GaCl3 adsorbed on bare Si(100), with buckled dimers (p(2×2)), coverage 0.85 per nm², intact by r2SCAN+rVV10 (remark: this method missed its lab check; partly dissociated, with a bond stretched by over 18%; counts from the monomer, though the vapour can be largely dimers; at best metastable, as a reacted form is lower in r2SCAN+rVV10) -> adsorption energy, negative when adsorption is favourable -2.61 eV
wurtzite AlN alloyed with Sc at 41.7% of the cation sites, (0001) film, 0% biaxial strain, Al28Sc20N48 SQS cell, homogeneous polarization switching via the h-BN-like structure by HSE06 on r2SCAN+rVV10 geometries -> calculated E_g (at the transition state) 2.3 eV
gallium nitride (space group P63mc), P_N at the PSF on the (11-20) plane, R = 1/2[1-101], q = 0 by DFT-r2SCAN -> QTAIM charge of P in the site adjacent to the fault plane -1.15 e, d_NN(P), site closest to fault plane 2.186 Å, QTAIM charge of P at a site remote from the fault -1.12 e, shortest interatomic distance to P at a site far from the fault 2.203 Å, relaxation volume at a bulk-like site far from the fault plane 14.5 Å³
gas-phase reaction BiH2(NHMe) → BiH2 + NHMe by r2SCAN-D4//PBE0-D3(BJ) (remark: not checked against measurements) -> bond dissociation enthalpy (BDE) at 298 K 170.4 kJ/mol
Cs (space group Fm-3m) by RPBE -> lattice parameter a 8.085 Å
tungsten (space group Im-3m), sheared along [-1-11] on (123), cell otherwise free to relax by RPBE (remark: not checked against measurements) -> γ_eng at τ_peak 17.5 %
amorphous SiO2 surface with an OH density of 4.1 nm⁻², MoF6 adsorbed on a full inhibitor layer of butylphosphonic acid (bound by BuPO3H2 + OH* → PC4H10O3* + H2O; 3.4 per nm²), less one molecule per cell,, cell footprint 1.45 nm² by transition-state theory on HSE06-D3(BJ)//r2SCAN+rVV10 (remark: not checked against measurements; one patch of a glass that a learned potential made; the slab has a lower form; with estimated vibrations) -> activation energy of non-dissociative desorption at 400 °C (Arrhenius) 0.90 eV, 250 °C rate constant for desorption as the intact molecule, as log10(k/s⁻¹) 9.3, 400 °C rate constant for desorption as the intact molecule, as log10(k/s⁻¹) 11.3, 550 °C rate constant for desorption as the intact molecule, as log10(k/s⁻¹) 12.5
IGZO (space group P2/m), selenium on the oxygen site (Se_O), Ga and Zn ordered in rows, charge +4, on the O site with 1 Ga at 1.94 Å and 3 In at 2.21 to 2.23 Å, atom: Se with 2 O at 1.78 to 1.85 Å, 3 In at 2.52 to 3.09 Å, 1 Ga at 2.77 Å and 1 Zn at 2.83 Å, part of the defect by PBEsol ΔSCF on r2SCAN geometries (remark: such values missed their lab check, which had only other elements) -> ΔE_B(Se 3d) relative to Se_O (q = 0) 4.27 eV
AlMe2(OiPr) adsorbed on Si0.5Ge0.5(100)-(2×1), with one H on each dimer atom, coverage 0.82 per nm², reacted: its O on 1 Si, its Al on 1 Ge, inserted into a surface bond, and in the surface 1 Ge-Si bond opened by RPBE-D3//r2SCAN+rVV10 (remark: not checked against measurements; one random arrangement of the alloy; counts from the monomer, though the vapour can be largely dimers; other products may be lower) -> reactive adsorption energy from the gas (negative if exothermic) -0.97 eV
wurtzite-structure AlN containing 4.17 at.% magnesium and 4.17 at.% silicon relative to total cations, σ = 0, Al44Mg2Si2N48 SQS (one configuration), lowest path found for P reversal of 48 f.u., no constraint on the path by HSE06 on r2SCAN+rVV10 geometries -> calculated E_g (at the transition state) 4.9 eV
hafnium oxide (space group Pca21), interstitial manganese atom (Mn_i), at the energy minimum of the migration path by DFT-r2SCAN (remark: depends on the cell's size; the supercell may bias an open shell's anisotropy; not checked against measurements) -> lowest eigenvalue of the elastic dipole tensor in charge state +3, with the Fermi level at the VBM (positive for lattice expansion) 13.6 eV, P_2 (principal elastic dipole components ordered P_1 ≤ P_2 ≤ P_3, positive = expansive), q = +3, E_F = E_VBM 16.7 eV, most positive principal value of the elastic dipole tensor for charge state +3, Fermi level pinned at the VBM (positive for an expansive defect) 33.5 eV
amorphous Ga2O3, Ga atom (bonded to 4 O; 2.70 Å from the defect) at interstitial H (charge -1; as a hydroxyl; nearest metals Ga at 2.4 Å, Ga at 2.7 Å, Ga at 2.8 Å, Ga at 2.9 Å and Ga at 3.1 Å) by DFT-r2SCAN (remark: not checked against measurements; a learned potential made the glass; metals trap two of the electrons, and in HSE06 such forms are almost never as stable as charge +1; without the cell's charged background, about 0.2 eV higher per unit of positive charge; with the core hole its sign may differ) -> ΔE_B(Ga 1s, initial state) with respect to the pristine-film Ga average 0.31 eV, Ga 1s BE shift (initial state only, same atom, defective minus pristine) 0.12 eV
AlCl(ads) on θ-phase CuAl2(001), Al termination, 1.46 nm² of surface per periodic cell by r2SCAN+rVV10//rev-vdW-DF2 (remark: not checked against measurements; at best metastable in rev-vdW-DF2) -> mean energy of adsorption per adsorbed species at 10.9 nm⁻² (more negative = stronger binding, zero = unbound) -2.00 eV
the aqueous cleavage of the Si-N bond of Si(OPO(OH)2)(OH)2-NHSiH3 (a cluster model of nitride in phosphoric acid) by HF, 3 further explicit waters, etchant at 1 mol/L, associative path by LC-ωPBE-D3(BJ)/SMD//B3LYP-D4 (remark: this method missed its lab check; the change with temperature is unreliable; ωB97M-V's Si-N barriers are far below those from measured etch rates) -> decadic logarithm of the Eyring–Polanyi rate per bond in s⁻¹ at 80 °C with etchant at 1 mol dm⁻³ 8.6
amorphous In-Ga oxide (In:Ga = 1:1), O atom (bonded to 1 In and 2 Ga; 2.87 Å from the defect) at an O vacancy holding one H (charge -1; as H on metal; the missing O was bonded to 3 In and 1 Ga; nearest metals In at 2.0 Å, Ga at 2.1 Å, In at 2.2 Å, In at 2.4 Å and Ga at 3.2 Å) by DFT-r2SCAN (remark: such values missed their lab check; a learned potential made the glass; it may ionize in a larger cell; metals trap two of the electrons, and in HSE06 such forms are almost never as stable as charge +1) -> ¹⁷O quadrupolar coupling constant C_Q 4.00 MHz, η_Q 0.53
silicon-rich amorphous SiN:H containing 13 at.% hydrogen (modeled as Si52N56H16), reaction Si-N + NH3 → Si-NH2 + H-N of one molecule with one Si-N bond, one representative 1.71 Å bond, attacked Si coordinated by 1 H and 3 N, leaving N by 3 Si at 115° and 118° to that bond by rev-vdW-DF2 on r2SCAN+rVV10 geometries (remark: barely checked against measurements; the glass is a bond-switching model; other bonds change too; probably about 0.2 eV too low, to judge by coupled cluster on molecules; includes the molecule's move from another atom, where it may react more easily; the attacked bond doesn't fully break) -> ΔE‡ relative to the molecule's lowest minimum beside the bond 2.29 eV